First-principles data

## WO$_{3}$ (tungsten trioxide) [Ibam]
r2SCAN+rVV10 results
G: 72 GPa
Young's modulus (Y): 173 GPa

## Tl$_{2}$O (thallium(I) oxide) [R$\bar{3}$m]
r2SCAN+rVV10 results
G: 14 GPa
Young's modulus (Y): 37 GPa

## ZrPdP [Pnma]
r2SCAN meta-GGA results
G: 73 GPa
Young's modulus (Y): 192 GPa

## half-Heusler MgCuBi [F-43m]
DFT (PBE) results
G: 28 GPa
Young's modulus (Y): 72 GPa

## KAsO$_{2}$ (potassium arsenite) [Pbcm]
r2SCAN+rVV10 results
G: 18 GPa
Young's modulus (Y): 45 GPa

## Mg$_{2}$IrAg [Fm$\bar{3}$m]
r2SCAN meta-GGA results
G: 32 GPa
Young's modulus (Y): 87 GPa

## ReTc2C [P-6m2]
r2SCAN meta-GGA results
G: 206 GPa
Young's modulus (Y): 521 GPa

## V$_{3}$Re$_{5}$B$_{4}$ [Pm]
r2SCAN meta-GGA results
G: 180 GPa
Young's modulus (Y): 460 GPa

## RbCu$_{2}$I$_{3}$ [Cmcm]
r2SCAN+rVV10 results
G: 8 GPa
Young's modulus (Y): 22 GPa

## TaIrB4 [Pmma]
r2SCAN meta-GGA results
G: 207.4 GPa
Young's modulus (Y): 502 GPa

## TiCrAs [P$\bar{6}$2m]
r2SCAN+rVV10 results
G: 81.8 GPa
Young's modulus (Y): 202 GPa

## YBeAl [P6$_{3}$/mmc]
r2SCAN meta-GGA results
G: 65 GPa
Young's modulus (Y): 152 GPa

## CeCr$_{3}$Re$_{4}$O$_{12}$ [Im$\bar{3}$]
r2SCAN+U results
G: 75.1 GPa
Young's modulus (Y): 204 GPa

## Zr$_{2}$Ir$_{2}$Sn [P4/mbm]
r2SCAN meta-GGA results
G: 64 GPa
Young's modulus (Y): 172 GPa

## Bi$_{2}$HgSe$_{4}$ [Cmc2$_{1}$]
r2SCAN+rVV10 results
G: 10 GPa
Young's modulus (Y): 28 GPa

## GdBiNb$_{2}$O$_{8}$ [C2]
r2SCAN meta-GGA results
G: 55 GPa
Young's modulus (Y): 146 GPa

## Ti$_{3}$Ni$_{4}$Al [P4/mmm]
DFT (PBE) results
G: 36 GPa
Young's modulus (Y): 100 GPa

## KLaS2 [R-3m]
r2SCAN meta-GGA results
G: 25 GPa
Young's modulus (Y): 62 GPa

## EuRu$_{2}$Si$_{2}$ [I4/mmm]
DFT (PBE) results
G: 69.9 GPa
Young's modulus (Y): 174 GPa

## Li$_{2}$GeVO$_{5}$ [P4/nmm]
r2SCAN meta-GGA results
G: 56 GPa
Young's modulus (Y): 143 GPa

## TbIrBi [P6$_{3}$mc]
r2SCAN meta-GGA results
G: 29 GPa
Young's modulus (Y): 79 GPa

## Dy$_{2}$WOsB$_{4}$ [Pmn2$_{1}$]
DFT (PBE) results
G: 129 GPa
Young's modulus (Y): 318 GPa

## La2FeOsN5 [P4/mmm]
r2SCAN meta-GGA results
G: 89 GPa
Young's modulus (Y): 236 GPa

## HfZrNi [P4/mbm]
DFT (PBE) results
G: 18 GPa
Young's modulus (Y): 52 GPa